Simulation summary

the reaction SiH4* → SiH3* + H* on Ir(111) precovered with 1.9 acac per nm², 1.61 nm² cell, acac: acetylacetonate by harmonic transition-state theory on r2SCAN+rVV10//rev-vdW-DF2 (remark: the same calculation in rev-vdW-DF2 missed its lab check on clean surfaces' barriers; a bond is so stretched that an adsorbate may be little more than its pieces; the path may rise further; only an estimate, as no saddle converged) => log10 of the reverse rate constant in s⁻¹ at 300 °C, per site at unit coverages -11.8
reaction Ru(EtCp)2* → Ru(cyclo[C(CH2CH2)CHCHCHCH])(EtCp)* + H* on Ru(10-11) by harmonic transition-state theory on optB88-vdW//rev-vdW-DF2 (remark: the same calculation in rev-vdW-DF2 missed its lab check on barriers; an adsorbate's ring lies on the surface, and has nearly left its metal) => log10 of the reverse rate constant in s⁻¹ at 300 °C, per site at unit coverages -15.2
reaction Al(Me-amd)(C2H5)2* → Al(Me-amd)(C2H5)* + C2H5* on Al-terminated NiAl(100), Me-amd: N,N'-dimethylacetamidinate by harmonic transition-state theory on rev-vdW-DF2 (remark: this method missed its lab check on barriers) => log10 of the reverse rate constant in s⁻¹ at 300 °C, per site at unit coverages 1.8, reactive sticking coefficient at 300 °C (log10) 0.0
O3(ads) → O2(ads) + O(ads) on Rh(111) at a CO precoverage of 9.9 nm⁻², 1.01 nm² surface supercell by harmonic transition-state theory on rev-vdW-DF2 (remark: this method missed its lab check on clean surfaces' barriers) => log10 of the reverse rate constant in s⁻¹ at 300 °C, per site at unit coverages -2.6, log10 of the reactive sticking coefficient at 300 °C, neglecting site blocking by the layer 0.0
the reaction Mo(cyclo[C(CH2CH2)CHCHCHCH])* → Mo* + cyclo[C(CH2CH2)CHCHCHCH]* on Mo(110) by harmonic transition-state theory on r2SCAN+rVV10//rev-vdW-DF2 (remark: the same calculation in rev-vdW-DF2 missed its lab check on barriers; the barrier may be far too high, as the path may not begin at the reactant's lowest pose) => log10 of the reverse rate constant in s⁻¹ at 300 °C, per site at unit coverages 7.3
formation of H* and I* from HI* on Si-terminated tetragonal MoSi2(112) precovered with 14.5 × 10¹⁴ O atoms/cm², 1.24 nm² surface supercell by harmonic transition-state theory on rev-vdW-DF2 (remark: this method missed its lab check on clean surfaces' barriers; the surface itself rearranges; the layer rearranges into a lower form than its reference; the layer has a lower arrangement that the search missed; may include a further rebuilding of the surface) => log10 of the reverse rate constant in s⁻¹ at 300 °C, per site at unit coverages -8.1